Computed values

When SiH2 adsorbed on Si(111), with one H on each top Si atom (coverage 0.87 per nm², reacted: SiH3 (with H from the surface, on Si)) is calculated with rev-vdW-DF2//r²SCAN+rVV10 (remark: not checked against measurements), the ΔE_ads, reactive, from the gas phase (exothermic < 0) is -2.77 eV.
We ran HSE06-D3//r²SCAN+rVV10 on HF on clean amorphous HfO2 (coverage 0.84 per nm², reacted: split into F (on Hf) and H (on O), 1 F-H bond opened) (remark: not checked against measurements; one small patch, and a learned potential made the glass; other products may be lower) and found that its ΔE_ads, reactive, from the gas phase (exothermic < 0) is -2.79 eV.
When 2,2,6,6-tetramethyl-3,5-heptanedione (enol) adsorbed on amorphous SiO2 with 2.1 OSiMe3 and 2.1 OH per nm² (coverage 0.69 per nm², reacted: C12H23O2 (with CH3 from the surface, on Si)) is calculated with RPBE-D3//r²SCAN+rVV10 (remark: not checked against measurements; one small patch, and a learned potential made the glass; the surface is metastable, as it has a lower form; other products may be lower), the ΔE_ads, reactive, from the gas phase (exothermic < 0) is -0.83 eV.
We ran HSE06-D3//r²SCAN+rVV10 on HI on hydroxylated α-Al2O3(0001) with 15.3 bridging OH per nm² (coverage 0.73 per nm², reacted: split into I (unbound) and H (on O), 1 I-H bond opened) (remark: not checked against measurements; other products may be lower) and found that its ΔE_ads, reactive, from the gas phase (exothermic < 0) is -1.37 eV.
We ran vdW-DF2 on AlMe2Cl adsorbed on W(110), with half a layer of O in threefold hollows (2×1) (coverage 0.88 per nm², reacted: split into AlCH3Cl (on O) and CH3 (on W), 1 Al-C bond opened) (remark: not checked against measurements; counts from the monomer, though the vapour can be largely dimers; other products may be lower) and found that its ΔE_ads, reactive, from the gas phase (exothermic < 0) is -1.51 eV.
We ran rev-vdW-DF2//r²SCAN+rVV10 on hexafluorobutadiene adsorbed on Si0.5Ge0.5(100)-(2×1), with one H on each dimer atom (coverage 0.82 per nm², reacted: 1 of its C on 1 Ge, 1 of its C on 1 Si, inserted into a surface bond, and in the surface 1 Ge-Si bond opened) (remark: not checked against measurements; one random arrangement of the alloy; other products may be lower) and found that its ΔE_ads, reactive, from the gas phase (exothermic < 0) is -0.86 eV.